Simulation summary

r2SCAN+rVV10 gives W(CO)6 adsorbed on Si(100)-(2×1), with one OH and one H on each dimer, and every OH on the same side of the row (coverage 0.85 per nm², intact) a shortest nonbonded O···Si distance between adsorbate O and surface Si of 3.08 Å and a maximum change in W–C bond length upon adsorption of -0.011 Å.
r2SCAN+rVV10 gives O₂ on F-functionalized α-cristobalite SiO₂(101) (4.9 F per nm²) (not dissociated, surface concentration 0.61E14 cm-2) a shortest nonbonded O···Si distance between adsorbate O and surface Si of 3.35 Å and a largest change in O-O bond length on adsorption of 0.001 Å.